DFT results

r2SCAN+rVV10 predicts that a Nb-on-Co substitution (Nb_Co) (6-fold site) in Hf4Co7Ge6 in Im-3m, no. 229 (site fraction 1/14) has an electronic density of states near the Fermi level (within about 0.4 eV) of 0.473 states/eV per atom.